At the rev-vdW-DF2 level, the surface reaction cyclo[CCH2CH2CHCCH2CHCH](ads) → cyclo[CCH2CHCHCCH2CHCH](ads) + H(ads) on Rh(100) shows a C-H distance in the transition state (breaking bond) of 1.39 Å, a magnitude of the transition state's imaginary frequency (rigid slab) of 500 cm-1, a net Bader charge on the adsorbate in the transition state of -0.41 e and a zero-point correction to the forward barrier of -0.15 eV.